With PET-OMat-S (machine-learned potential), we obtain for Zn₂Si₂P₃Sb [C2] a polycrystalline shear modulus in the Voigt-Reuss-Hill approximation of 45.46 GPa, a Young's modulus (Voigt–Reuss–Hill average) of 112.6 GPa, a ν_VRH of 0.239, an isotropic aggregate VP of 5.816 km/s, an isotropic aggregate VS of 3.408 km/s and a Debye temperature derived from elastic moduli of 405.8 K.

Calculations on MgIn₂S₂Te₂ [C2] with r2SCAN yield a polycrystalline shear modulus in the Voigt-Reuss-Hill approximation of 14.86 GPa, a Young's modulus (Voigt–Reuss–Hill average) of 38.14 GPa, a ν_VRH of 0.283, an isotropic aggregate VP of 3.341 km/s, an isotropic aggregate VS of 1.838 km/s and a Debye temperature derived from elastic moduli of 194.3 K.

With rev-vdW-DF2, we obtain for γ-H₄NI a polycrystalline shear modulus in the Voigt-Reuss-Hill approximation of 8.13 GPa, a Young's modulus (Voigt–Reuss–Hill average) of 20.04 GPa, an elastic modulus C11 of 24.10 GPa, an elastic modulus C12 of 12.43 GPa, an elastic modulus C13 of 4.64 GPa and an elastic modulus C33 of 21.99 GPa.

Calculations on Be₂Si₂As₃P [Pm] with SOGGA11 yield a polycrystalline shear modulus in the Voigt-Reuss-Hill approximation of 52.53 GPa, a Young's modulus (Voigt–Reuss–Hill average) of 131.1 GPa, a highest Gamma-point phonon wavenumber of the calculated cell of 605.1 1/cm, an E_mix (ref. BeSiP₂ and BeSiAs₂, both Pmn21) of 1.676 meV atom⁻¹, a ν_VRH of 0.247 and an isotropic aggregate VP of 6.464 km/s.

Calculations on LiNbCoAl [F-43m] with PBEsol yield a polycrystalline shear modulus in the Voigt-Reuss-Hill approximation of 100.3 GPa, a Young's modulus (Voigt–Reuss–Hill average) of 247.6 GPa, an elastic modulus C11 of 263.3 GPa, an elastic modulus C12 of 101.1 GPa, an elastic modulus C44 of 115.6 GPa and a ν_VRH of 0.234.

With r2SCAN, we obtain for K₄Pd₂TeSe₃ [Cm] a polycrystalline shear modulus in the Voigt-Reuss-Hill approximation of 10.06 GPa, a Young's modulus (Voigt–Reuss–Hill average) of 27.00 GPa, an E_mix (ref. K₂PdSe₂ and K₂PdTe₂, both Cmc21) of 9.981 meV atom⁻¹, a ν_VRH of 0.342, an isotropic aggregate VP of 3.183 km/s and an isotropic aggregate VS of 1.559 km/s.

Calculations on Y₃Au₂Al [P4/mmm] with PET-MAD-S 1.6 (machine-learned potential) yield a polycrystalline shear modulus in the Voigt-Reuss-Hill approximation of 32.91 GPa, a Young's modulus (Voigt–Reuss–Hill average) of 86.39 GPa, an elastic modulus C11 of 113.8 GPa, an elastic modulus C12 of 61.77 GPa, an elastic modulus C13 of 57.72 GPa and an elastic modulus C33 of 109.8 GPa.

Calculations on Ag7AuGe2Sb [Cm] with PET-OMAD-S (machine-learned potential) yield a polycrystalline shear modulus in the Voigt-Reuss-Hill approximation of 19.05 GPa, a Young's modulus (Voigt–Reuss–Hill average) of 53.65 GPa, a highest Gamma-point phonon wavenumber of the calculated cell of 145.8 1/cm, a ν_VRH of 0.408, an isotropic aggregate VP of 3.423 km/s and an isotropic aggregate VS of 1.348 km/s.

Calculations on BaAg2InSn [Imm2] with PET-MAD-S 1.6 (machine-learned potential) yield a polycrystalline shear modulus in the Voigt-Reuss-Hill approximation of 20.27 GPa, a Young's modulus (Voigt–Reuss–Hill average) of 53.17 GPa, a ν_VRH of 0.311, an isotropic aggregate VP of 3.207 km/s, an isotropic aggregate VS of 1.679 km/s and a Debye temperature derived from elastic moduli of 186.2 K.

With SevenNet-l3i5 (machine-learned potential), we obtain for neptunium(II) oxide [Fm3̄m] a polycrystalline shear modulus in the Voigt-Reuss-Hill approximation of 98.71 GPa, a Young's modulus (Voigt–Reuss–Hill average) of 249.1 GPa, an elastic modulus C11 of 345.2 GPa, an elastic modulus C12 of 89.07 GPa, an elastic modulus C44 of 82.87 GPa and a ν_VRH of 0.262.

Calculations on BeHg₃Te₄ [I4̄2m] with r2SCAN yield a polycrystalline shear modulus in the Voigt-Reuss-Hill approximation of 18.27 GPa, a Young's modulus (Voigt–Reuss–Hill average) of 48.20 GPa, an elastic modulus C11 of 59.95 GPa, an elastic modulus C12 of 36.68 GPa, an elastic modulus C13 of 36.79 GPa and an elastic modulus C33 of 58.70 GPa.

With PET-MAD-S 1.6 (machine-learned potential), we obtain for MgSc₂B₆ [P6/mmm] a polycrystalline shear modulus in the Voigt-Reuss-Hill approximation of 145.5 GPa, a Young's modulus (Voigt–Reuss–Hill average) of 330.4 GPa, an elastic modulus C11 of 389.0 GPa, an elastic modulus C12 of 61.67 GPa, an elastic modulus C13 of 35.43 GPa and an elastic modulus C33 of 323.8 GPa.

With PBEsol, we obtain for RbKCaH4 [I4mm] a polycrystalline shear modulus in the Voigt-Reuss-Hill approximation of 13.90 GPa, a Young's modulus (Voigt–Reuss–Hill average) of 33.83 GPa, an elastic modulus C11 of 44.76 GPa, an elastic modulus C12 of 7.10 GPa and an elastic modulus C13 of 9.14 GPa.

With MACE-MPA-0 (machine-learned potential), we obtain for Ni₂CuAg₅Al₂ [Pm] a polycrystalline shear modulus in the Voigt-Reuss-Hill approximation of 30.66 GPa, a Young's modulus (Voigt–Reuss–Hill average) of 82.71 GPa, a highest Gamma-point phonon wavenumber of the calculated cell of 253.3 1/cm, an E_mix (ref. NiCu₃Al and NiAg₃Al, both R3m) of 24.24 meV atom⁻¹, a ν_VRH of 0.349 and an isotropic aggregate VP of 4.001 km/s.

With PBEsol, we obtain for TiRuO3 [P21/m] a polycrystalline shear modulus in the Voigt-Reuss-Hill approximation of 59.33 GPa, a Young's modulus (Voigt–Reuss–Hill average) of 153.2 GPa, a ν_VRH of 0.291, an isotropic aggregate VP of 5.958 km/s and an isotropic aggregate VS of 3.232 km/s.

With PET-OMat-S (machine-learned potential), we obtain for GdPt₂Ge₂ [P4/nmm] a polycrystalline shear modulus in the Voigt-Reuss-Hill approximation of 22.90 GPa, a Young's modulus (Voigt–Reuss–Hill average) of 64.71 GPa, an elastic modulus C11 of 145.5 GPa, an elastic modulus C12 of 97.94 GPa, an elastic modulus C13 of 120.5 GPa and an elastic modulus C33 of 164.2 GPa.

Calculations on tetragonal AIS with r2SCAN yield a polycrystalline shear modulus in the Voigt-Reuss-Hill approximation of 14.97 GPa, a Young's modulus (Voigt–Reuss–Hill average) of 41.43 GPa, an elastic modulus C11 of 71.17 GPa, an elastic modulus C12 of 53.62 GPa, an elastic modulus C13 of 53.56 GPa and an elastic modulus C33 of 69.59 GPa.

With SevenNet-l3i5 (machine-learned potential), we obtain for TlPtAsO₆ [P312] a polycrystalline shear modulus in the Voigt-Reuss-Hill approximation of 48.52 GPa, a Young's modulus (Voigt–Reuss–Hill average) of 128.3 GPa, an elastic modulus C11 of 236.9 GPa, an elastic modulus C12 of 117.7 GPa, an elastic modulus C13 of 74.13 GPa and an elastic modulus C33 of 137.4 GPa.

Calculations on Nb8RuAl3C4 [Imm2] with PET-OMat-S (machine-learned potential) yield a polycrystalline shear modulus in the Voigt-Reuss-Hill approximation of 89.06 GPa, a Young's modulus (Voigt–Reuss–Hill average) of 228.8 GPa and a ν_VRH of 0.285.

With HSE06, we obtain for CuCdGaS₃ [Cm] a polycrystalline shear modulus in the Voigt-Reuss-Hill approximation of 27.69 GPa, a Young's modulus (Voigt–Reuss–Hill average) of 73.09 GPa, a ν_VRH of 0.320, an isotropic aggregate VP of 4.818 km/s, an isotropic aggregate VS of 2.481 km/s and a Debye temperature derived from elastic moduli of 299.6 K.

With rigid-ion Morse (force field), we obtain for Co2Ge3O8 [C2/m] a polycrystalline shear modulus in the Voigt-Reuss-Hill approximation of 55.89 GPa, a Young's modulus (Voigt–Reuss–Hill average) of 149.7 GPa, a ν_VRH of 0.339, an isotropic aggregate VP of 6.400 km/s, an isotropic aggregate VS of 3.158 km/s and a Debye temperature derived from elastic moduli of 481.0 K.

With PET-OMat-S (machine-learned potential), we obtain for CaRu₂C₂ [I4/mmm] a polycrystalline shear modulus in the Voigt-Reuss-Hill approximation of 52.66 GPa, a Young's modulus (Voigt–Reuss–Hill average) of 135.7 GPa, an elastic modulus C11 of 252.0 GPa, an elastic modulus C12 of 112.8 GPa, an elastic modulus C13 of 35.59 GPa and an elastic modulus C33 of 151.7 GPa.

With MACE-MPA-0 (machine-learned potential), we obtain for Sc₂Zr₂Fe₂SiGe₃ [Cm] a polycrystalline shear modulus in the Voigt-Reuss-Hill approximation of 67.30 GPa, a Young's modulus (Voigt–Reuss–Hill average) of 170.2 GPa, a highest Gamma-point phonon wavenumber of the calculated cell of 404.2 1/cm, an E_mix (ref. ScZrFeGe₂ and ScZrFeSi₂, both C2/m) of -12.34 meV atom⁻¹, a ν_VRH of 0.265 and an isotropic aggregate VP of 5.811 km/s.

Calculations on Ga₃AlP₂Sb₂ [Pmm2] with PBEsol yield a polycrystalline shear modulus in the Voigt-Reuss-Hill approximation of 38.21 GPa, a Young's modulus (Voigt–Reuss–Hill average) of 95.98 GPa, a ν_VRH of 0.256 and an empirically estimated Vickers hardness of 5.769 GPa.